DFT results

Task: estimate the optB88-vdW//rev-vdW-DF2 result for SiHCl$_3$* → SiCl$_3$* + H* on Ni-precovered, Si-terminated NiSi$_2$(111) (15.6 Ni/nm²) (slab cell with a surface area of 1.15 nm²) (remark: the same calculation in rev-vdW-DF2 missed its lab check on clean surfaces' barriers; only an estimate, as no saddle converged; a reactant or product has no intact minimum).
Answer: reverse activation barrier from the separately adsorbed products 0.07 eV, energy of the transition state relative to the gas-phase reactant -1.55 eV and energy of the transition state less that on the clean surface, both relative to the gas -1.60 eV

Task: estimate the PBEsol (partly with r2SCAN force constants) + T-matrix and Boltzmann transport result for Sr at a substitutional site (Sr$_{\mathrm{Si}}$) in Si-I (q = +1, S = 1/2, Sr relaxed off-site, no electron-phonon scattering, defect density 1e20 cm⁻³) (remark: the same calculation in r2SCAN missed its lab check on dopants that give free carriers; leaves out scattering by the defect's spin or reorientation; rough, as its spin state depends on the k-points; rough, as an atom is too loosely held to be harmonic; rough, as it relaxed to another structure than r2SCAN's; that move may be an artifact of one k-point; sensitive to a small gap between the defect's levels).
Answer: lattice thermal conductivity at 300 K (with only the defect's mass change) 77.8 W/(m K) and lattice thermal conductivity at 300 K (with only the defect's force-constant change) 34.4 W/(m K)

Q: What does LAK with a full core hole on r2SCAN geometries give for an O atom (neighbours Ga at 1.87 Å (which has 5 O), In at 2.09 Å (5 O), In at 2.12 Å (5 O); 2.28 Å from the defect) at an O vacancy (charge +2; the missing O was bonded to 2 In and 2 Ga; nearest metals Ga at 2.0 Å, Ga at 2.1 Å, In at 2.4 Å, In at 2.5 Å and Ga at 3.2 Å) in amorphous In-Ga oxide (In:Ga = 1:1) (remark: such values missed their lab check; a learned potential made the glass)?
A: The shift of the onset of the O K-edge absorption (relative to the same atom without the defect) is 0.39 eV and the shift of the centroid of the O K-edge absorption (relative to the same atom without the defect) is -0.12 eV.

Task: estimate the harmonic transition-state theory on optB88-vdW//rev-vdW-DF2 result for the surface step AlH(CH$_3$)$_2$(ads) → AlH(CH$_3$)(ads) + CH$_3$(ads) on Al/Ni-terminated NiAl(110) with a preadsorbed acac coverage of 2.4 nm⁻² (1.64 nm² cell, acac: acetylacetonate) (remark: the same calculation in rev-vdW-DF2 missed its lab check on clean surfaces' barriers).
Answer: log10 of the backward rate constant in s⁻¹ (300 °C, per site at unit coverages) 5.8 and log10 of the reaction probability per collision from the gas (300 °C, if the layer doesn't block it) 0.0

Task: estimate the HSE06 band edges on the r2SCAN+rVV10 line-up result for a shorted metal-ferroelectric-metal structure of Pca2_1 Hf$_{0.5}$Zr$_{0.5}$O$_2$(001) with Ta-terminated TaN(111) as top and bottom electrodes (8 cation layers thick, ordered alloy, rock-salt TaN strained to match the film, abrupt interfaces, single domain, polarization referenced to cubic fluorite, 1/2 extra F per outermost cation at the top interface, polarization pointing toward that interface) (remark: this method missed its lab check; an electrode reconstructed).
Answer: electron barrier (interface that the polarization points away from) 1.44 eV, electron barrier (interface that the polarization points toward) 1.21 eV, hole barrier (interface that the polarization points away from) 4.34 eV and hole barrier (interface that the polarization points toward) 4.56 eV

Task: estimate the PBE0-D3(BJ)//ωB97X-D3(BJ) result for the reactant complex of the gas-phase oxidative addition Rh(EtCp)(CO) + H2O → RhH(EtCp)(OH)(CO) (spin multiplicity 1) (remark: not checked against measurements).
Answer: enthalpy at 298 K relative to the separated reactants -68.5 kJ/mol

Task: estimate the RPBE//r2SCAN+rVV10 result for the etch step (*O)SiF3 + HF(g) + HF(g) → *OH + HF(g) + SiF4(g) (HF breaking the last Si-O back bond, with a second HF as the proton's relay; once the site has reacted with 2 HF) on α-quartz SiO$_2$(10-10) with 7.6 × 10¹⁴ vicinal silanols cm⁻² (A$_{cell}$ = 1.31 nm²) (remark: r2SCAN+rVV10 missed its lab check on barriers; a higher saddle may lie on the way; the saddle covers only a later part of the step; the saddle covers only part of the step).
Answer: reverse barrier (from the adsorbed products) 2.08 eV

Q: What does HSE06-D3(BJ) on r2SCAN+rVV10 geometries give for one Br atom on free-standing graphene with a divacancy whose 4 rim atoms are replaced by N (remark: barely checked against measurements)?
A: The binding energy (at its deepest site, against the free atom, positive if bound) is 0.54 eV, the energy relative to ½ Br2 (at its deepest site) is 0.61 eV and the energy relative to an adatom on the pristine sheet (at its deepest site) is 0.04 eV.

Task: estimate the r2SCAN on HSE06 geometries result for a vanadium-on-Si substitution in beta-N$_4$Si$_3$ (charge -1, spin 1, about Cs symmetry, nucleus: Si with 4 N at 1.67 to 1.75 Å, 2.96 Å from the atom with the most spin, mean of 2 alike).
Answer: net spin on the atom (in its Voronoi cell) 0.010 electrons

Q: What does RPBE-D3//r2SCAN+rVV10 give for SiH(NMe2)3 adsorbed on bare GaN(10-10) (coverage 1.01 per nm², intact) (remark: not checked against measurements; at best metastable, as a reacted form is lower in r2SCAN+rVV10)?
A: The adsorption energy (negative if bound) is -1.80 eV.

Q: What does r2SCAN+rVV10//rev-vdW-DF2 give for dissociation of adsorbed C$_2$H$_2$ into 2 CH* on Al/Co-terminated CoAl(110) precovered with 4.4 CO nm⁻² (slab cell with a surface area of 0.91 nm²) (remark: the same calculation in rev-vdW-DF2 missed its lab check on clean surfaces' barriers; the energy of spin polarization is rev-vdW-DF2's; the slab's lower magnetic state isn't used)?
A: The activation barrier from the adsorbed reactant is 1.84 eV.

Task: estimate the r2SCAN+rVV10 result for polar orthorhombic Hf$_{0.5}$Zr$_{0.5}$O$_2$ (space group Pca2_1) with 6.25% of the cations replaced by Sr and 6.25% by W (unstressed, disorder represented by a single Hf$_{14}$Zr$_{14}$Sr$_2$W$_2$O$_{64}$ quasirandom cell).
Answer: density 8.151 g/cm³ and effective polar phonon frequency 287 cm-1

Task: estimate the r2SCAN-D4//ωB97X-D3(BJ) result for the gas-phase abstraction Rh(EtCp)(cod) + OH → Rh(cyclo[C(CHCH3)CHCHCHCH])(cod) + H2O (cod: 1,5-cyclooctadiene) (remark: the same calculation in ωB97M-V missed its lab check on transition metals' reaction enthalpies).
Answer: reaction enthalpy at 298 K -134.5 kJ/mol

Task: estimate the DD-PBE0 on HSE06 geometries result for Nb on Hf's site next to interstitial F in monoclinic HfO2 (space group P21/c) (charge -2, spin 1, about C1 symmetry, nucleus: Nb with 7 O at 2.07 to 2.33 Å, part of the defect and with the most spin) (remark: transition-metal guests' couplings missed their lab check; much of the isotropic part may be the PAW potential's error; the PAW potential put a test molecule's isotropic part far off; the orbital term is left out, and may be large).
Answer: isotropic ⁹³Nb hyperfine coupling a -225 MHz

Task: estimate the LAK on r2SCAN geometries result for an In atom (bonded to 5 O and 1 H; to 6 O without the defect; 1.95 Å from the defect) at an O vacancy holding two H (charge 0; as two H on metals; the missing O was bonded to 3 In and 1 Zn; nearest metals Zn at 2.3 Å, In at 2.3 Å, In at 2.4 Å, In at 2.5 Å and In at 3.0 Å) in In-Ga-Zn oxide (amorphous, 1:3:6 metal atomic ratio) (remark: such values missed their lab check, which had only other elements; a learned potential made the glass).
Answer: quadrupole coupling C_Q of ¹¹⁵In 238 MHz

Task: estimate the RPBE-D3//r2SCAN+rVV10 result for ZrCl$_4$ adsorbate on a bare α-Al$_2$O$_3$(1-102) slab (intact molecule, surface coverage 0.82 nm^-2) (remark: not checked against measurements).
Answer: adsorption energy (negative if bound) -3.05 eV